Calculated properties

In the lab, WBi2O6 (Pca21) shows a density of 9.5 g/cm³. Calculations on WBi2O6 (Fmm2) with DFT (r2SCAN) yield a density ρ of 9.22 g/cm^3, an energy relative to competing phases of 10 meV per atom and a cohesion energy of 5.12 eV atom⁻¹.
Calculations on Ga2Pt5Fe (Cmmm) with DFT (r2SCAN) yield a density ρ of 16.55 g/cm^3, an energy relative to competing phases of 17 meV per atom, a cohesion energy of 5.34 eV atom⁻¹ and a density of states at the Fermi energy of 0.27 per eV per atom.